DFT results

Experiment gives CuCl2 (C2/m) a formation enthalpy of -220.1 kJ/mol (298 K).
Task: estimate the LDA result for CuCl2 (P-3m1).
Answer: ΔE_f -0.7 eV/atom

Q: What does r²SCAN give for SnPbGe2 (P3m1) (remark: doubtful: it includes the strain energy of another functional's geometry)?
A: The ΔE_f is 0.2 eV/atom.

Q: What does GGA-PBE give for W3FeCo2C (Fd-3m)?
A: The ΔE_f is 0.0 eV/atom.

Task: estimate the PW91 result for Ti3Zn (Pm-3m).
Answer: ΔE_f -0.1 eV/atom

Measurements on ZrN (Fm-3m) find a formation enthalpy of -365.3 kJ/mol (fcc metal lattice, 298 K).
Q: What does GGA-PBEsol give for cubic ZrN?
A: The ΔE_f is -2.0 eV/atom.

Task: estimate the GGA-PBEsol result for YScO3 (P2/m).
Answer: ΔE_f -3.8 eV/atom

Experimentally, SrHfO3 (Pnma) has a formation enthalpy of -426.26 kcal/mol (298 K).
Q: What does GGA-PBE give for cubic perovskite SrHfO3?
A: The ΔE_f is -3.4 eV/atom.

Task: estimate the GGA-PBE result for LaScF6 (P-3m1).
Answer: ΔE_f -3.9 eV/atom

Task: estimate the GGA-PBE result for MnCr2O4 (I41md) (remark: doubtful: it includes the strain energy of another functional's geometry).
Answer: ΔE_f -1.9 eV/atom

Q: What does r²SCAN give for HfTi2SiO8 (Pmmm)?
A: The ΔE_f is -3.2 eV/atom.

Task: estimate the r²SCAN result for TaMoSeSTe2 (P3m1) (remark: doubtful: it includes the strain energy of another functional's geometry).
Answer: ΔE_f -0.6 eV/atom

Q: What does GGA-PBE give for ScAlN2 (R-3m)?
A: The ΔE_f is -1.5 eV/atom.

Task: estimate the SevenNet-0+D3(BJ) (machine-learned potential) result for KLiBi2O6 (R3).
Answer: ΔE_f -1.2 eV/atom

Q: What does GGA-PBE give for HfTa3Si4 (Pmm2)?
A: The ΔE_f is -0.3 eV/atom.

Q: What does GGA-PBEsol give for Fe3MnPtNi (P4mm) (remark: doubtful)?
A: The ΔE_f is 0.0 eV/atom.

Q: What does GGA-PBE give for Zr2N2O (Pnma) (remark: doubtful: it includes the strain energy of another functional's geometry)?
A: The ΔE_f is -2.0 eV/atom.

Q: What does r²SCAN give for Zr2Nb3N5 (R-3m)?
A: The ΔE_f is -1.4 eV/atom.

Task: estimate the PBE+D3(BJ) result for TiSn3S5Se3 (Pm).
Answer: ΔE_f -0.6 eV/atom

Task: estimate the MACE-MPA-0 (machine-learned potential) result for K4BiAsO5 (Amm2).
Answer: ΔE_f -1.5 eV/atom

Task: estimate the LDA result for Ti3CN2 (C2/m) (chemically ordered, C2/m) (remark: doubtful: it includes the strain energy of another functional's geometry).
Answer: ΔE_f -1.8 eV/atom

Task: estimate the SevenNet-0 (machine-learned potential) result for KAgO (F-43m).
Answer: ΔE_f -0.4 eV/atom

Q: What does GGA-PBE give for LiBS2 (I-42d)?
A: The ΔE_f is -0.8 eV/atom.

Q: What does GGA-PBEsol give for Ca6O4SeS (P-3m1)?
A: The ΔE_f is -2.6 eV/atom.

Q: What does PET-OMat-S (machine-learned potential) give for Li2MgIn (Fm-3m)?
A: The ΔE_f is -0.2 eV/atom.

Task: estimate the r²SCAN result for Ba2RuSnO6 (Fm-3m) (remark: doubtful: it includes the strain energy of another functional's geometry).
Answer: ΔE_f -2.2 eV/atom

Task: estimate the RPBE result for Mn3SeO6 (R3) (remark: doubtful: it includes the strain energy of another functional's geometry).
Answer: ΔE_f -1.1 eV/atom

Task: estimate the vdW-DF result for Mg2CdSnS4 (Pmm2).
Answer: ΔE_f -0.8 eV/atom

Q: What does PET-MAD-S 1.6 (machine-learned potential) give for V2W5N7 (Amm2)?
A: The ΔE_f is -0.6 eV/atom.

Measurements on ZrCl (R-3m) find a formation enthalpy of -1.37 eV/atom (single crystal, 298.15 K).
Task: estimate the r²SCAN result for ZrCl (P63mc) (remark: doubtful: it includes the strain energy of another functional's geometry).
Answer: ΔE_f -1.0 eV/atom

Task: estimate the MACE-MPA-0 (machine-learned potential) result for SnGe2Si3N8 (Pm).
Answer: ΔE_f -0.5 eV/atom

Task: estimate the GGA-PBE result for Zr2S3Te (R-3m).
Answer: ΔE_f -1.5 eV/atom

Task: estimate the PET-OMat-S+D3(BJ) (machine-learned potential) result for PbZnTe2 (P3m1).
Answer: ΔE_f -0.2 eV/atom